## tetragonal Ca₇BaBr₈F₈ (P4mm, No. 99)
DD-r2SCANH with spin-orbit coupling results
calculated band gap: 7.74 eV

## orthorhombic tungsten trioxide (Cmcm, No. 63)
r2SCAN+rVV10 results
remark: without LO-TO splitting
top optical phonon: 1015 cm-1

## LiAcCl4 (I41/a)
r2SCAN+rVV10 results
net moment: 0.00 μB/atom

## rhombohedral ZnSb₂O₃Cl₂ (R32, No. 155)
DFT (r2SCAN) results
electronic permittivity: 4.21

## Zn3Ga2Si3N8 (P-4)
r2SCAN+rVV10 results
energy of formation: -0.92 eV/atom

## Mg3Ge (Fm-3m), wavelength: 250, thickness: 10
DFT-PBEsol results
least plasma energy over polarisations: 7.18 eV
reflectance at 250 nm: 87 %
plasmonic quality −ε1/ε2 at 250 nm: 4.87
lightness L*: 91
redness a*: -3
yellowness b*: -3

## monoclinic sodium aurate (C2/m, No. 12), temperature: 300
Boltzmann equation in PET-MAD, on a structure that the potential relaxed and DFT didn't results
mean lattice thermal conductivity at 300 K by the Boltzmann equation in a learned potential: 16.32 W/(m K)
lattice thermal conductivity in its best direction at 300 K by the Boltzmann equation in a learned potential: 39.70 W/(m K)
lattice thermal conductivity in its worst direction at 300 K by the Boltzmann equation in a learned potential: 3.29 W/(m K)
ratio of the best direction's lattice thermal conductivity to the worst's at 300 K by the Boltzmann equation in a learned potential: 12.07
mean lattice thermal conductivity with one isotope of each element at 300 K by the Boltzmann equation in a learned potential: 16.33 W/(m K)
mean width of the phonons, as a share of their frequency, at 300 K by the Boltzmann equation in a learned potential: 2.8 %

## KSrCl3 (P3m1)
hybrid DFT (HSE06) results
energy of formation: -2.38 eV/atom

## rhombohedral sodium dysprosium titanium oxide (NaDyTi₂O₆) (R3, No. 146), U: 5, valence: 3
r2SCAN+U, with Dy³⁺ and U = 5 eV results
position of the highest filled 4f level by r2SCAN+U: -1.7 eV
position of the lowest empty 4f level by r2SCAN+U: 4.6 eV

## trigonal antimony telluroiodide (P3m1, No. 156)
hybrid DFT (HSE06) results
calculated band gap: 1.23 eV
measured: SbTeI (phase not stated): optical gap = 1.25 eV (along c, light polarised E parallel to c)

## monoclinic lithium carbide (Li₃C) (C2/m, No. 12)
DFT (r2SCAN) results
calculated band gap: 0.00 eV

## trigonal lithium silver arsenide (Li₅AgAs₂) (P3m1, No. 156)
hybrid DFT (HSE06) results
calculated least direct gap: 1.37 eV
density: 3.74 g/cm³

## monoclinic rhodium(III) iodide (C2/m, No. 12)
r2SCAN+rVV10 results
density-of-states mass of the electrons: 3.37 mₑ
electron mass in the lightest direction: 0.85 mₑ
electron mass in the heaviest direction: 2.79 mₑ
electrons' distance to the next band at their edge: 0.28 eV
density-of-states mass of the holes: 4.36 mₑ
hole mass in the lightest direction: 2.38 mₑ

## NaAlSi (P4/nmm)
DFT (r2SCAN) results
plasma energy in r2SCAN: 1.62 eV
phonon-limited resistivity at 77 K by Ziman's formula in r2SCAN: 18.19 μΩ cm
rise of the phonon-limited resistivity with temperature at 300 K in r2SCAN: 0.38 % per K
Drude lifetime of the electrons at 300 K in r2SCAN: 13.4 fs
ratio of the highest to the lowest resistivity by direction in r2SCAN: 31.10
phonon-limited resistivity at 300 K along the best direction in r2SCAN: 94.64 μΩ cm

## orthorhombic lutetium iridium germanide (Lu₃Ir₂Ge₃) (Cmcm, No. 63)
DFT (r2SCAN) results
density: 12.29 g/cm³
energy above competing phases: 2 meV/atom
cohesive energy: 5.84 eV/atom
states at Fermi level: 0.35 per eV per atom

## orthorhombic thorium silver silicide (Th₂AgSi₃) (Imm2, No. 44)
DFT (r2SCAN) results
energy of formation: -0.60 eV/atom

## hexagonal AlTi₄GeC₂ (P-6m2, No. 187)
DFT-PBEsol results
phonon-limited resistivity at 300 K along the best direction: 14.62 μΩ cm
ratio of the highest to the lowest resistivity by direction: 1.86
phonon-limited resistivity at 77 K by Ziman's formula: 1.44 μΩ cm
rise of the phonon-limited resistivity with temperature at 300 K: 0.44 % per K
Drude lifetime of the electrons at 300 K: 22.1 fs
plasma energy in PBEsol: 3.58 eV

## tetragonal lithium lanthanum tantalum oxide (Li₂LaTa₂O₇) (I4/mmm, No. 139)
DFT (r2SCAN) results
density: 7.24 g/cm³
energy above competing phases: 53 meV/atom
cohesive energy: 6.62 eV/atom
states at Fermi level: 0.11 per eV per atom

## hexagonal silicon arsenide (P6₃/mmc, No. 194)
r2SCAN+rVV10 results
density-of-states mass of the electrons: 2.563 mₑ
electron mass in the lightest direction: 0.254 mₑ
electron mass in the heaviest direction: 0.773 mₑ
electrons' distance to the next band at their edge: 0.02 eV
density-of-states mass of the holes: 0.495 mₑ
hole mass in the lightest direction: 0.137 mₑ

## orthorhombic platinum vanadium selenide (Pt₃V₂Se₈) (Pbam, No. 55)
DFT (r2SCAN) results
energy of formation: -0.61 eV/atom

## tetragonal ReLaBN (P4/nmm, No. 129)
DFT (r2SCAN) results
net moment: 0.00 μB/atom

## monoclinic Al₃AsSeS₂ (Pm, No. 6)
DFT (r2SCAN) results
volume: 22.8 Å³/atom

## Cs2BeTiO4 (F-43m)
DFT (r2SCAN) results
energy above competing phases: 44 meV/atom

## SnGeP2Se6 (P1)
r2SCAN+rVV10, at 0 K, by one route results
spontaneous polarisation: 35.7 μC/cm²

## CaMn2As2 (P-3m1)
DFT (r2SCAN) results
hole mass in the heaviest direction: 1.41 mₑ
holes' distance to the next band at their edge: 0.00 eV
electrons' least distance to the next band, among the states near their edge: 0.83 eV
holes' least distance to the next band, among the states near their edge: 0.00 eV

## orthorhombic LiHCl₂ (Pmn2₁, No. 31)
time-dependent LDA results
main peak of electron energy loss by TDDFT: 20.6 eV

## SrCdO2 (R-3m)
hybrid DFT (HSE06) results
net moment: 0.00 μB/atom

## rhombohedral lithium magnesium fluoride (LiMgF₃) (R3c, No. 161)
DFT (r2SCAN) results
remark: without LO-TO splitting
top optical phonon: 484 cm-1

## monoclinic barium lead sulfide (BaPbS₂) (Pm, No. 6)
r2SCAN+rVV10 results
mean mass of the heavier carrier: 0.43 mₑ

## tetragonal Ca₄MgHg₅ intermetallic (P4/mmm, No. 123)
DFT (r2SCAN) results
volume: 25.2 Å³/atom

## ZnBe2Se3 (Imm2)
a calculation of effective masses (r2SCAN on HSE06's structure, without spin-orbit coupling) results
hole mass in the lightest direction: 0.24 mₑ
hole mass in the heaviest direction: 5.58 mₑ
holes' distance to the next band at their edge: 0.16 eV
electrons' least distance to the next band, among the states near their edge: 0.81 eV
holes' least distance to the next band, among the states near their edge: 0.10 eV

## orthorhombic praseodymium rhenium boride (PrRe₂B₂) (Fddd, No. 70)
PBEsol, Reuss's bound at 300 K results
Reuss bulk modulus at 300 K by PBEsol: 190 GPa